Calculated properties

- PtH₂F₄ + H₂ → PtH₃F₃ + HF (gas-phase protonolysis): ωB97X-D3(BJ) d(Pt-F) for the reacting bond of reactant 1 2.10 Å, Mayer bond order of the reacting Pt-F bond in the first reactant 0.38, Hirshfeld charge of Pt in the first reactant 0.69 e, bond length r(H–H) for the reacting bond of reactant 2 0.76 Å, second-reactant H–H Mayer bond order for the bond that reacts 1.00